Simulation summary

Crystal; Symmetry; Functional; Result
Ti-Mo-Rh compound TiMoRh₆; P4/mmm, No. 123; r²SCAN; "mean Bader charge (Ti) 1.56 e; mean Bader charge (Mo) 1.05 e; mean Bader charge (Rh) -0.43 e"
Pd-Pt-Au compound PdPt₄Au₄; I4/mmm, No. 139; r²SCAN; "mean Bader charge (Pd) 0.12 e; mean Bader charge (Pt) -0.04 e; mean Bader charge (Au) 0.01 e"
Ti-Ru compound Ti₅Ru; P6₃/mmc, No. 194; r²SCAN; "mean Bader charge (Ti) 0.51 e; mean Bader charge (Ru) -2.54 e"
Sc3Ni2Si2; Pbcm; r²SCAN; "mean Bader charge (Sc) 1.51 e; mean Bader charge (Ni) -1.12 e; mean Bader charge (Si) -1.15 e"
Ba3NiSn2O9; P-3m1; r2SCAN+U; "mean Bader charge (Ba) 1.58 e; mean Bader charge (Ni) 1.52 e; mean Bader charge (Sn) 2.55 e; mean Bader charge (O) -1.26 e"
zircon-type lutetium orthovanadate; -; r²SCAN; "mean Bader charge (Lu) 2.29 e; mean Bader charge (V) 2.27 e; mean Bader charge (O) -1.14 e"
K4IrO4; C2/m; r²SCAN; "mean Bader charge (K) 0.82 e; mean Bader charge (Ir) 1.35 e; mean Bader charge (O) -1.16 e"
HfS₄Te; C2/m, No. 12; r2SCAN+rVV10; "mean Bader charge (Hf) 2.23 e; mean Bader charge (Te) 1.31 e; mean Bader charge (S) -0.88 e"
Y-Pd-Au compound Y₃Pd₂Au; Cmmm, No. 65; r²SCAN; "mean Bader charge (Y) 1.68 e; mean Bader charge (Pd) -1.65 e; mean Bader charge (Au) -1.75 e"
AgZrSnS₄ (silver zirconium tin sulfide); Imma, No. 74; r²SCAN; "mean Bader charge (Ag) 0.50 e; mean Bader charge (Zr) 2.15 e; mean Bader charge (Sn) 1.45 e; mean Bader charge (S) -1.02 e"
alpha-zirconium diiodide; P2₁/m, No. 11; r2SCAN+rVV10; "mean Bader charge (Zr) 1.26 e; mean Bader charge (I) -0.63 e"
BaCeInBr₆ (barium cerium indium bromide); P3̄1c, No. 163; r2SCAN+U; "mean Bader charge (Ba) 1.58 e; mean Bader charge (Ce) 1.99 e; mean Bader charge (In) 0.79 e; mean Bader charge (Br) -0.73 e"
Zr-Pd-Cu-Al compound ZrPdCuAl; P3̄m1, No. 164; r²SCAN; "mean Bader charge (Zr) 1.68 e; mean Bader charge (Pd) -1.76 e; mean Bader charge (Cu) -1.28 e; mean Bader charge (Al) 1.37 e"
CsCdZnF₆ (cesium cadmium zinc fluoride); Imma, No. 74; r²SCAN; "mean Bader charge (Cs) 0.95 e; mean Bader charge (Cd) 1.56 e; mean Bader charge (Zn) 1.71 e; mean Bader charge (F) -0.70 e"
Sr₂Pd₅Ge₃ (strontium palladium germanide); Ibam, No. 72; r²SCAN; "mean Bader charge (Sr) 1.44 e; mean Bader charge (Pd) -0.62 e; mean Bader charge (Ge) 0.08 e"
BiSnSe₃ (bismuth tin selenide); P2₁/m, No. 11; r2SCAN+rVV10; "mean Bader charge (Bi) 1.10 e; mean Bader charge (Sn) 1.11 e; mean Bader charge (Se) -0.74 e"
Ca2LaNi; Cmcm; r²SCAN; "mean Bader charge (Ca) 1.12 e; mean Bader charge (La) 0.11 e; mean Bader charge (Ni) -2.19 e"
K2LiBO3; C2; r²SCAN; "mean Bader charge (K) 0.84 e; mean Bader charge (Li) 0.88 e; mean Bader charge (B) 2.37 e; mean Bader charge (O) -1.64 e"
CaRuSb (calcium ruthenium antimonide); P4/nmm, No. 129; r²SCAN; "mean Bader charge (Ca) 1.35 e; mean Bader charge (Ru) -0.70 e; mean Bader charge (Sb) -0.65 e"
L21 Cu₂InZr; -; r²SCAN; "mean Bader charge (Cu) -0.68 e; mean Bader charge (Zr) 1.45 e; mean Bader charge (In) -0.08 e"
V₄MnSi₃ (vanadium manganese silicide); I4/mcm, No. 140; r²SCAN; "mean Bader charge (V) 0.82 e; mean Bader charge (Mn) 0.15 e; mean Bader charge (Si) -1.14 e"
Fe-Zn compound Fe₅Zn₃; Cmmm, No. 65; r²SCAN; "mean Bader charge (Fe) 0.06 e; mean Bader charge (Zn) -0.10 e"
Bi₂NiTiO₆ (bismuth nickel titanium oxide); P2₁/c, No. 14; r2SCAN+U; "mean Bader charge (Bi) 1.98 e; mean Bader charge (Ni) 1.34 e; mean Bader charge (Ti) 2.35 e; mean Bader charge (O) -1.28 e"
ordered Ta₀.₅Nb₀.₅Mo₃; Amm2, No. 38; r²SCAN; "mean Bader charge (Ta) 0.48 e; mean Bader charge (Nb) 0.57 e; mean Bader charge (Mo) -0.18 e"
Mn₂RuGe (manganese ruthenium germanide); F4̄3m, No. 216; r²SCAN; "mean Bader charge (Mn) 0.53 e; mean Bader charge (Ru) -0.81 e; mean Bader charge (Ge) -0.25 e"
In4Se3S2; C2/m; r2SCAN+rVV10; "mean Bader charge (In) 1.13 e; mean Bader charge (Se) -0.87 e; mean Bader charge (S) -0.95 e"
Ni3Rh2; Immm; r²SCAN; "mean Bader charge (Ni) 0.15 e; mean Bader charge (Rh) -0.23 e"
NiAlAs (nickel aluminum arsenide); F4̄3m, No. 216; r²SCAN; "mean Bader charge (Ni) -1.22 e; mean Bader charge (Al) 2.03 e; mean Bader charge (As) -0.81 e"
Cl₂I₂K₂Sn; C2/m, No. 12; r2SCAN+rVV10; "mean Bader charge (K) 0.85 e; mean Bader charge (Sn) 1.14 e; mean Bader charge (I) -0.64 e; mean Bader charge (Cl) -0.78 e"
KNaLiI₃ (potassium sodium lithium iodide); P2₁/m, No. 11; r2SCAN+rVV10; "mean Bader charge (K) 0.84 e; mean Bader charge (Na) 0.87 e; mean Bader charge (Li) 0.89 e; mean Bader charge (I) -0.86 e"
BiCGeLa₄; Cmcm, No. 63; r²SCAN; "mean Bader charge (La) 1.43 e; mean Bader charge (Ge) -2.03 e; mean Bader charge (C) -1.94 e; mean Bader charge (Bi) -1.76 e"
C₁₀H₈CoN₆O₄S₂; P1̄, No. 2; r2SCAN+rVV10; "mean Bader charge (Co) 1.45 e; mean Bader charge (C) 0.49 e; mean Bader charge (O) -0.64 e; mean Bader charge (N) -0.96 e; mean Bader charge (H) 0.19 e; mean Bader charge (S) 0.22 e"